Mn3FeGe2 in Ibam was studied in r2SCAN, where its elongation of the equilibrium crystal habit equals 1.06, its ECS flatness equals 1.22, its average surface energy γ_avg of the Wulff particle equals 1.207 J/m^2, its nanoparticle formation energy (size 5 nm) equals -0.016 eV/atom and its sphericity of the equilibrium crystal shape equals 0.91.
Within r2SCAN, Bi4Ir6O19 in I23 is found to have a mass density of 10.47 g/cm3, an E_hull (compound itself excluded from the hull) of 99 meV per atom, a cohesion energy of 4.61 eV/atom and a D(EF) of 0.21 per eV per atom.
Bi2GeSe4 in R-3m was studied in r2SCAN+rVV10, where its E_f equals -0.4 eV/atom.
The Mn_i defect in In4As3P in Pmm2 was studied in r2SCAN+rVV10, where its change in total magnetic moment of the cell on adding one Mn atom equals 4.93 Bohr magnetons.
Within HSE06, La3BiO6 in Ia-3 is found to have a calculated direct band gap of 3.65 eV.
The (010) surface of Rh3Zn2Si in Cmmm was studied in PET-MAD, where its machine learning force field (MLFF) energy of nondissociative H2 adsorption at MLFF-relaxed geometries equals -0.51 eV.
Cs2TiTe3O12 in R-3m was studied in r2SCAN, where its volume per atom equals 15 Å^3/atom.
Within r2SCAN, a (112)-oriented surface of ZrPtSi in Pnma is found to have a work function of 4.3 eV.